PET-OMAD-S (machine-learned potential) run on AgInI4 [I-4], at 3 GPa finished: V/N = 33.2 Å³ per atom
MACE-MPA-0 (machine-learned potential) run on Ti2TaSn [Fm-3m] (remark: without LO-TO splitting) finished: highest-frequency Γ mode without LO–TO splitting = 238 cm⁻¹
RS-DDH run on TlHSe [P-1] finished: calculated energy gap = 1.44 eV
evGW@r2SCAN run on Cd4SSe3 [R3m] finished: calculated energy gap = 1.70 eV